We ran optB86b-vdW on a parallel bilayer of CdCl2 on GaSe in AbbA AbC stacking (sites lettered from the bottom, anions in capitals, strained to a common lattice) (remark: not checked against measurements; sensitive to the choice of valence shells) and found that its E − E(AbbA BcA) is 62.77 meV per unit cell and its interlayer distance between facing atomic planes is 3.723 Å.